crystal; space group; functional; E_form [eV atom⁻¹]
Al2CS; R-3m; PET-MAD-S 1.6 (machine-learned potential); -0.52
LuIn2Ge; P4/mmm; PBEsol; -0.40